HSE run on AgCuZnSnTe4 (#82) finished: calculated minimum direct band gap = 0.415 eV, hole effective mass (harmonic mean over directions) = 0.141 m0
PET-OMat-S+D3(BJ) (machine-learned potential) run on MgZnGeS4 (#82) finished: E_f = -0.85 eV atom⁻¹
r²SCAN run on NbZrW (#74) finished: E_f = 0.33 eV atom⁻¹
SevenNet-0 (machine-learned potential) run on Y2AuZnSi2 (#187) finished: E_f = -0.75 eV atom⁻¹
GGA-PBEsol run on SrLaZr2O6 (I-42m) (remark: without LO-TO splitting) finished: ω_max(Γ) = 705 cm⁻¹
optPBE-vdW run on ordered Hf0.5Zr0.5S1.25Te0.75 (#6) finished: E_f = -1.41 eV atom⁻¹
GGA-PBEsol run on KCdClBr2 (P21/m) finished: Debye temperature from elastic constants = 141.3 K
r2SCAN-L run on Ga6N2P3As (P3m1), +2% biaxial strain in the (0001) plane finished: atomic volume = 18.2 Å³ per atom
GGA-PBEsol run on Si6GeCSn4 (#5), (001)-plane biaxial strain: +1.2% finished: atomic volume = 22.8 Å³ per atom
vdW-DF-cx run on RbRaF6 (#200) finished: atomic volume = 17.5 Å³ per atom
GGA-PBEsol run on Cs2AgTaSe4 (#70), -1% strain applied along the [010] axis finished: largest Ag–ligand distance in the first coordination shell = 2.613 Å, mean lateral strain ε_lat = 0.268 %
r2SCAN+SOC run on V3NbN4 (#139) finished: density of states N(E) averaged over approximately EF ± 0.2 eV = 0.785 states/eV per atom